Computed values

[ωB97M-V//ωB97X-D3(BJ)] gas-phase reaction Ru(tmm)(CO)2 + Si(NH2)(OSiH3)3 → RuH(NHSi(OSiH3)3)(tmm)(CO)2, second reactant: a molecular model of an amino group on oxide; surface modeled: silicon oxynitride; tmm: trimethylenemethane (remark: not checked against measurements): enthalpy barrier at 298 K with respect to the free reactants on the triplet potential energy surface = 210.9 kJ/mol
[PBEsol] lutetium and tantalum co-doped tetragonal-phase HfO₂ (P42/nmc), at 6.25% and 6.25% of cation sites, respectively, 0 GPa, Hf₂₈Lu₂Ta₂O₆₄ quasirandom supercell, single configuration (remark: not checked against measurements; the tetragonal cell is distorted, and is tetragonal only on average): calculated electronic band gap (counting any defect levels) = 3.82 eV
[ωB97M-V//ωB97X-D3(BJ)] the gas-phase ion-pair formation e⁻ + Mo(O2CH)3 → Mo(O2CH)2⁺ + O2CH⁻ + e⁻ (remark: not checked against measurements): E_th (thermochemical, 0 K) = 8.66 eV
[RPBE//r²SCAN+rVV10] initially bare Si0.5Ge0.5(100), with buckled dimers (p(2×2)), after adsorbing 6.5 Br per nm², reaction Br(g) → Br(surface), 1.23 nm² cell (remark: r2SCAN+rVV10 missed its lab check on metals; one random arrangement of the alloy): ΔE_r averaged over coverage from 0 to this value = -2.75 eV